{"formula": "PtSi(011) on AgGaTe2(110)", "xc": "r²SCAN+rVV10 with HSE06 band edges", "remark": "this method failed a lab check: a barrier's change between two metals on one substrate", "electron barrier [eV]": 0.520, "hole barrier [eV]": 0.538}
{"formula": "P4/mmm MnIr(110) on P-3m1 CaCd2Sb2(0001)", "xc": "r²SCAN+rVV10 with HSE06 band edges", "remark": "this method failed a lab check: a barrier's change between two metals on one substrate", "electron barrier [eV]": 0.0825, "hole barrier [eV]": 0.497}
{"formula": "film of LiTl(100) on monoclinic ZrO2(11-1)", "xc": "r²SCAN+rVV10", "shortest distance across [Å]": 1.87, "interface dipole [eV]": -0.273}
{"formula": "TlAsS2(001) grown on BaSnO3(100)", "xc": "r²SCAN+rVV10 with HSE06 band edges", "valence offset (film less substrate) [eV]": 1.42, "conduction offset (film less substrate) [eV]": 0.995}
{"formula": "P-4m2 Si3Ge(112) [diamond structure (110)] on F-43m BeTe(110)", "xc": "r²SCAN+rVV10", "work of separation [J/m²]": 1.78, "shortest distance across [Å]": 2.23, "interface dipole [eV]": 0.558}
{"formula": "film of hexagonal C(0001) on Y2SiO5(20-1)", "xc": "r²SCAN+rVV10", "remark": "this method failed a lab check: work of separation", "work of separation [J/m²]": 0.345}
{"formula": "Cd(0001)/SiO2(110) (rutile type) interface", "xc": "r²SCAN+rVV10", "remark": "this method failed a lab check: a work of adhesion's change between two substrates", "work of separation [J/m²]": 0.480, "work of adhesion (at most twice the metal's surface energy) [J/m²]": 0.480, "contact angle [degrees]": 87.4}
{"formula": "Pt(111) on Cu2O(110)", "xc": "r²SCAN+rVV10 with HSE06 band edges", "remark": "this method failed a lab check: a barrier's change between two metals on one substrate", "electron barrier [eV]": 1.09, "hole barrier [eV]": 0.862}